When a pair made of B substituting for Si and O substituting for N in β-N₄Si₃ (charge -1, spin 1/2, on the N site with 3 Si at a mean 1.74 Å, about C1 symmetry, nucleus: N with 1 B at 1.54 Å and 2 Si at 1.70 to 1.71 Å, 1.54 Å from the atom with the most spin) is calculated with DD-PBE0 on HSE06 geometries (remark: this charge is never the stable one), the isotropic ¹⁴N hfcc is 15.1 MHz, the ¹⁴N dipolar HFCC A_dip (A∥ = A_iso + 2A_dip) is 1.84 MHz, the ¹⁴N nuclear quadrupole coupling constant is -2.40 MHz and the site spin magnetisation (Voronoi-cell integration) is 0.043 electrons.